DFT results

When Mo2TaVC4 [R-3m] (at the lattice parameters of Ti2TaVC4) is calculated with HSE06 hybrid DFT, the calculated VBM–CBM gap is 0.00 eV.